Simulation summary

r2SCAN+rVV10 on rescaled r2SCAN geometries gives F migration by the interstitial mechanism in V2N [P-31m] (remark: not checked against measurements; reaching this path from the most stable site may cost more) a migration barrier for diffusion within the (001) plane (without zero-point energy) of 0.74 eV and a migration barrier for diffusion within the (001) plane (with zero-point energy from r2SCAN) of 0.74 eV.
DFT-r2SCAN gives Cl migration by the interstitial mechanism in WSi2 [I4/mmm] (remark: not checked against measurements) a migration barrier for diffusion within the (001) plane (without zero-point energy) of 1.55 eV and a migration barrier for diffusion within the (001) plane (with zero-point energy) of 1.53 eV.
RPBE on rescaled r2SCAN geometries predicts that Brᵢ diffusion in TiAl₃ [I4/mmm] (in its equilibrium configuration Br kicks out a host Al atom and occupies its site) (remark: not checked against measurements) has a migration barrier for diffusion within the (001) plane (without zero-point energy) of 0.98 eV and a migration barrier for diffusion within the (001) plane (with zero-point energy from r2SCAN) of 0.99 eV.
RPBE on rescaled r2SCAN geometries predicts that Clᵢ diffusion in Ti [P6₃/mmc] (remark: not checked against measurements) has a migration barrier for diffusion within the (001) plane (without zero-point energy) of 1.15 eV and a migration barrier for diffusion within the (001) plane (with zero-point energy from r2SCAN) of 1.13 eV.